DFT results

Crystal  Symmetry  Case  Functional  Result
orthorhombic Nb2Te5  Cmcm, orthorhombic  -  r²SCAN+rVV10  density 6.86 g/cm³; energy above competing phases 35 meV/atom; cohesive energy 4.18 eV/atom; states at Fermi level 0.34 per eV per atom
trigonal Co2TaO6  P-31m, trigonal  -  DFT-r2SCAN  volume 9.4 Å³/atom
layered monoclinic germanium(IV) selenide  -  -  r²SCAN+rVV10  volume 29.4 Å³/atom
Sc3CoAs2  Pnma  -  DFT-r2SCAN  bulk modulus 104 GPa
orthorhombic MnB4O7 (manganese(II) tetraborate)  Pmn21, orthorhombic  -  r²SCAN+U  volume 8.1 Å³/atom
rhombohedral Na3SbTeSe3  R3m, rhombohedral  -  G0W0@r²SCAN (with r²SCAN's spin-orbit coupling added)  theoretical least direct gap by G0W0 with spin-orbit coupling 1.94 eV; theoretical excess of the least direct gap over the band gap by G0W0 with spin-orbit coupling 0.00 eV
Nb2Mn  I4/mmm  (105) surface, no spin  DFT-r2SCAN  work function 4.05 eV
orthorhombic K3OsNb2O9  Cmcm, orthorhombic  -  DFT-r2SCAN  largest atomic moment 1.14 μB; magnetisation 0.00 T; lead of parallel spins over the best other order -182 meV per magnetic atom